crystal & symmetry & case & method & remark & result \\
\hline
bare C54-TiSi2(001) & - & Cl atom (bonded to Ta, and to Ti of the surface; one of 4 alike) of intact adsorbed TaCl5, coverage 0.64 per nm² & RPBE ΔSCF on r²SCAN+rVV10 geometries & its lab check passed, but had no case like this; the thin slab distorts; the surface is metastable, as it has a lower form; at best metastable, as a reacted form is lower & E$_{B}$(Cl 2p3/2) (E$_{F}$ = 0, calibrated to one experimental line) 198.63 eV \\
polar Pca2₁ phase of HfO$_{2}$ with 3.12 cat.% Sr and compensating vacancies on 1.56% of O sites & - & biaxially strained (-1%) (111) film, one Hf$_{31}$SrO$_{63}$ special quasi-random supercell, monodomain state, direction 1 the long axis and direction 3 the polar axis, with P measured from fluorite & r2SCAN & not checked against measurements & C$_{44}$ 95 GPa; C$_{55}$ 90 GPa; C$_{66}$ 128 GPa \\
P-doped amorphous SiO2 (PSG) with eight Si atoms for every P atom (simulation cell Si$_{32}$P$_{4}$O$_{74}$) & - & reaction Si-O + HCl → Si-Cl + H-O of one molecule with one Si-O bond, attack at the Si of one SiO4 unit, 1.61 Å bond taken as typical, leaving O shared by 2 Si with a bridging angle of 158° & r²SCAN on r²SCAN+rVV10 geometries & the same calculation in r2SCAN+rVV10 missed its lab check on reaction energies; the glass is a bond-switching model & reaction energy ΔE referenced to the isolated molecule and the bare glass, negative if favorable 0.78 eV \\
P segregated at the fcc Cu Σ5 (310)[001] symmetric tilt GB & - & segregant areal density 1.24 nm^-2 & RPBE & the same calculation in r2SCAN missed its lab check & segregation energy at the most stable site, relative to the most stable site in bulk Cu (negative = bound) -0.65 eV \\
gas-phase dissociative ionization e⁻ + SnMe3(NMe2) → SnMe2(NMe2) + CH3⁺ + 2 e⁻ & - & - & r²SCAN-D4//ωB97X-D3(BJ) & not checked against measurements & 0 K thermochemical limit for the reaction 12.60 eV \\
reaction 3 Ir(CH2CHCH2)3(g) + 5/3 Si3H8(g) → Ir3Si5(s) + 9 CH3CHCH2(g) + 13/6 H2(g) & - & - & ωB97M(2) with measured sublimation enthalpies and rev-vdW-DF2's formation energy of the solid & the same calculation in ωB97M-V missed its lab check & 298 K reaction enthalpy -10.03 eV \\
Cu$_{3}$Al & Pmmn, orthorhombic & Cu vacancy defect, axes labelled so that a is shorter than b & PBEsol & the same calculation in r2SCAN missed its lab check on diffusion in compounds & effective defect formation energy in the stoichiometric compound at 300 °C 1.03 eV \\
P42/nmc Hf$_{0.75}$Zr$_{0.25}$O$_{2}$ containing 4.69% uncompensated V_O per O site & - & cell and ions relaxed to zero stress, single Hf$_{24}$Zr$_{8}$O$_{61}$ SQS cell & r²SCAN+rVV10 & - & average Bader charge of Hf 2.71 e; average Bader charge of Zr 2.33 e; average Bader charge of O -1.37 e \\
purple gold (AuAl$_{2}$) & Fm-3m, cubic & F interstitial migration, HF/H$_{2}$ atmosphere at 1 bar per gas, treated as a dilute solid solution with no compound precipitation & RPBE + harmonic transition-state theory on rescaled r²SCAN geometries and vibrations & not checked against measurements; the barrier differs much at the rougher settings that chose the path; in at least one functional the barrier is too small to resolve & log10 P (permeability in atoms/m/s, T = 100 °C) 2.6; log10 P (permeability in atoms/m/s, T = 400 °C) 9.6; log10 P (permeability in atoms/m/s, T = 800 °C) 13.0 \\
amorphous HfO$_{2}$ with 6.7 OH per 100 Å² of surface & - & reaction O-H* + HfCp(NMe2)3 → O-Hf(C5H5)(NMe2)2* + HNMe2 (HfCp(NMe2)3 = (cyclopentadienyl)tris(dimethylamido)hafnium) at a full inhibitor layer of HCOOH (bound by HCOOH + OH* → CHO2* + H2O; 6.7 per nm²), less one molecule per cell,, 1.19 nm² periodic slab, gas held at 10 Pa & transition-state theory on r²SCAN+rVV10 & not checked against measurements; a lower path may exist; a surface atom is drawn up, over an unknown barrier; from a constrained structure, not a true saddle; one patch of a glass that a learned potential made; other bonds change too; the top may be a constrained point on the way into the layer; with estimated vibrations & log10 of the net turnover frequency in s⁻¹ at 150 °C, neglecting competing reactions -20.7; log10 of the net turnover frequency in s⁻¹ at 250 °C, neglecting competing reactions -18.1; log10 of the net turnover frequency in s⁻¹ at 350 °C, neglecting competing reactions -16.3 \\
gaseous MoCl4F & - & - & ωB97M-V//ωB97X-D3(BJ) & - & spin multiplicity of the ground state 2 \\
clean anatase TiO$_{2}$(101) & - & surface Ti atom (bonded to 5 O, and to O of the adsorbate; 0.7 Å below the adsorbate-free surface's top heavy atom) beside intact adsorbed MeOH, surface coverage 0.86 nm⁻² & HSE06 ΔSCF on r²SCAN+rVV10 geometries & its calibration, in a metal, may not carry over; less sure for a transition metal in a compound & Ti 2p3/2 core-level binding energy (CLBE, from the surface's pre-adsorption vacuum level, aligned to one measured peak) 463.71 eV \\
the aqueous cleavage of the B-O bond of [B(OH)3-OH]⁻ by H2O2 (keeping its O-O bond) & - & 3 further explicit waters, etchant at 1 mol/L, dissociative path & PBE0-D3(BJ)/SMD//B3LYP-D4 & this method missed its lab check; the change with temperature is unreliable & log₁₀(k$_{TST}$/s⁻¹) per bond (80 °C, [etchant] = 1 M) 4.9 \\
O_i in a-In-Ga-Zn-O (In:Ga:Zn = 1:1:2) & - & at a site where it rests at charge 0 as a peroxide ion, with O bonded to Ga at 1.89 Å, Ga at 1.97 Å, and O bonded to Zn at 2.10 Å, In at 2.14 Å, Fermi level at the conduction band minimum, against ½O2 & DD-PBE0 & a learned potential made the glass; not checked against measurements, and a related check on crystals missed; a single hole may be bound too weakly; one site in one model & energy required to form the defect in charge state -1 -0.10 eV \\
the reaction Ru(PF2)2(PF3)* → Ru(PF2)(PF3)* + PF2* on Ru(0001) & - & - & harmonic transition-state theory on rev-vdW-DF2 & this method missed its lab check on barriers; a ligand is bound by another atom than usual & log10 k$_{f}$(200 °C) in s⁻¹ 4.3; log10 k$_{f}$(300 °C) in s⁻¹ 5.8; log10 k$_{f}$(400 °C) in s⁻¹ 6.9 \\
anatase-phase TiO$_{2}$ with 2 Nd substituted for Ti and 1 O atom removed in a cell of 12 formula units & - & space group P1, fully optimized lattice, most stable atomic arrangement found & DD-PBE0 on r²SCAN+rVV10 geometries & not checked against measurements; the anatase cell is partly reconstructed; 4f levels left out & computed bandgap 4.62 eV \\
amorphous InGaZnO_x (In/Ga/Zn molar ratio 2/1/2) & - & O atom (bonded to 1 In and 2 Ga; 2.70 Å from the defect) at interstitial H (charge -1; as H on metal; nearest metals Ga at 1.6 Å, Ga at 2.1 Å, Zn at 2.9 Å, Ga at 3.2 Å and Ga at 3.2 Å) & HSE06 on r²SCAN geometries & such values missed their lab check; a learned potential made the glass; usually not the lowest form at this charge & ¹⁷O quadrupole coupling C_Q (eQV_zz/h) 6.01 MHz \\
elementary step CHNH* + * → HCN* + H* on NbSi$_{2}$(10-12) with Si termination & - & - & rev-vdW-DF2 & not checked against measurements & ΔE$_{rxn}$ (species adsorbed separately) -0.29 eV \\
amorphous InGaZnO_x (In/Ga/Zn molar ratio 3/1/2) & - & O atom (bonded to 3 In; 2.08 Å from the defect) at interstitial H (charge -1; as a hydroxyl; nearest metals Zn at 2.3 Å, In at 2.4 Å, In at 2.7 Å, In at 2.8 Å and In at 3.0 Å) & r2SCAN & not checked against measurements; a learned potential made the glass; metals trap two of the electrons, and in HSE06 such forms are almost never as stable as charge +1; includes a lasting rearrangement of the glass; without the cell's charged background, about 0.2 eV higher per unit of positive charge; with the core hole its sign may differ & O 1s binding energy shift in the initial-state approximation, relative to the O mean in the pristine film -0.10 eV; O 1s binding energy shift in the initial-state approximation, relative to the same atom without the defect 0.34 eV \\
amorphous InGaZnO_x (In/Ga/Zn molar ratio 4/2/3) & - & O atom (bonded to 1 Ga and 2 Zn; to 1 In, 1 Ga and 2 Zn without the defect; 2.74 Å from the defect) at an O vacancy (charge +2; the missing O was bonded to 1 In, 1 Ga and 2 Zn; nearest metals Zn at 2.3 Å, Zn at 2.3 Å, Ga at 2.9 Å, Ga at 3.2 Å and In at 3.7 Å) & r2SCAN & such values missed their lab check; a learned potential made the glass; includes a lasting rearrangement of the glass & ¹⁷O quadrupole coupling C_Q (eQV_zz/h) 4.86 MHz; η (EFG) 0.88 \\
bulk SiGe (F-43m) in which Sb substitutes for 6.25% of the Ge (N_Sb = 1.5×10²¹ cm⁻³) & - & ordered alloy, periodically repeated neutral dopants, lattice constants fixed at the undoped r2SCAN values, no SOC & LAK on r²SCAN geometries & not checked against measurements & v$_{doped}$/v$_{undoped}$ (band velocity at the Fermi surface, supercell folding corrected) 1; fraction of spectral weight remaining in the unfolded band at the Fermi surface (FS) 96 %; Sb contribution to the band at the Fermi level 8.5 %; fraction of the band on the replaced host atom prior to doping, at the Fermi surface 3.3 % \\
amorphous InGaZnO_x (In/Ga/Zn molar ratio 2/1/1) & - & O atom (bonded to 2 In and 1 Ga at 1.87 to 2.17 Å) (the higher in coupling of 2 such), defect-free, melt-quenched sample 7 & r²SCAN with semicore states & such values missed their lab check; a learned potential made the glass & ¹⁷O quadrupole coupling C_Q (eQV_zz/h) 5.16 MHz \\
clean (100) surface of TiN & - & bis(tert-butylimido)bis(dimethylamido)molybdenum adsorbed on a full inhibitor layer of butanethiol (bound by BuSH → C4H9S* + ½ H2; 5.6 per nm²), less one molecule per cell,, lateral cell area: 1.78 nm² & r²SCAN+rVV10 & its electronic state is in doubt; the reference layer relaxed to a lower form & closest H···H contact between the adsorbed molecule and the inhibitor layer 2.15 Å; precursor Mo height above the top non-hydrogen atom of the undisturbed layer 3.5 Å; net Bader charge of the adsorbed molecule 0.02 e \\
formation of [InCl$_{2}$]⁻ together with rearranged [NSi$_{2}$H$_{6}$]⁺ by electron impact on InCl$_{2}$(NSi$_{2}$H$_{6}$)(g) & - & - & CCSD(T)//ωB97X-D3(BJ) & not checked against measurements & 0 K thermochemical limit for the reaction 5.76 eV \\
diamond cubic silicon & - & Fe interstitial defect paired with a H interstitial defect, charge +1, spin 1, about Cs symmetry, nucleus: Si with 4 Si at 2.34 to 2.53 Å and 1 Fe at 2.35 Å, 2.35 Å from the atom with the most spin & PBEsol on HSE06 geometries & - & Voronoi atomic spin population ρ 0.047 electrons \\
substitutional N at the O site in low-density amorphous InGaZnO$_{4}$ (ρ = 4.75 g/cm³) & - & - & HISS & a learned potential made the glass; not checked against measurements, and a related check on crystals missed; a single hole may be bound too weakly & standard deviation among sites of the thermodynamic charge transition level (+1/0) 0.49 eV; standard deviation among sites of the thermodynamic charge transition level (0/-1) 0.32 eV; intersite standard deviation of the height of the (+1/0) level above the top of the valence band 0.50 eV; intersite standard deviation of the height of the (0/-1) level above the top of the valence band 0.43 eV \\
gas-phase ion-pair formation e⁻ + InH(OtBu) → In(OtBu)⁺ + H⁻ + e⁻ & - & - & r²SCAN-D4//ωB97X-D3(BJ) & not checked against measurements & 0 K thermochemical limit for the reaction 8.41 eV \\
a-SiO$_{2}$ with Si-CH$_{3}$ species at an areal density of 4.1 nm⁻² & - & etch step (*O)3Si(CH3) + HF(g) + NH3(g) → (*O)2SiF(CH3) + *OH + NH3(g) (HF breaking the Si-O back bond, with NH3 as the proton's relay), scission of the 1.66 Å bond at the Si with starting bonds Si-O 1.61, 1.64, 1.66 Å and Si-C 1.84 Å, in-plane cell area 1.45 nm² & HSE06-D3(BJ)//r²SCAN+rVV10 with a ωB97M-V cluster correction & not checked against measurements; a better way to the gas may need less; may include the release of crowding strain; one patch of a glass that a learned potential made; one site of one small amorphous model & desorption energy of the gas-phase product 0.70 eV \\
amorphous In-Zn oxide (In:Zn = 1:1) & - & In atom (bonded to 5 O at 2.08 to 2.18 Å), defect-free, quenched sample 2 & HSE06 on r²SCAN geometries & such values missed their lab check, which had only other elements; a learned potential made the glass; the sign means little, as η is near 1 & ¹¹⁵In NQCC (C_Q) 192 MHz \\
zinc-blende boron phosphide & F-43m, cubic & N interstitial defect, q = +1 & PBEsol & from a small supercell, whose images affect the defect strongly & distance between N and its nearest B neighbour 1.41 Å; N–B stretching force constant for the nearest B atom 31.2 eV/Å²; d(N–P) for the 2 closest P atoms 1.70 Å; N–P bond-stretching force constant (2 nearest P neighbours) 15.5 eV/Å² \\
4H-SiC (P63mc) doped with nitrogen to 1.0×10²¹ cm⁻³ (2.08% of the carbon sites) & - & periodic supercell, dopant charge state q = 0, k site next to 4 Si, undoped r2SCAN cell parameters, site point group 3m, SOC not included & LAK on r²SCAN geometries & not checked against measurements; another form is close in energy, and other methods may prefer it & E$_{F}$ relative to the CB edge 0.343 eV \\
pair of neutral Ne and Br atoms in vacuum & - & most stable electronic state found, E = 0 for the dissociated atoms & scalar-relativistic ωB97M-V & not checked against measurements & interaction energy ΔE$_{int}$ at 0.45 Å 973.1 eV; interaction energy ΔE$_{int}$ at 0.5 Å 725.0 eV; interaction energy ΔE$_{int}$ at 0.6 Å 425.8 eV; interaction energy ΔE$_{int}$ at 0.7 Å 252.9 eV; interaction energy ΔE$_{int}$ at 0.8 Å 149.8 eV; interaction energy ΔE$_{int}$ at 0.9 Å 90.50 eV \\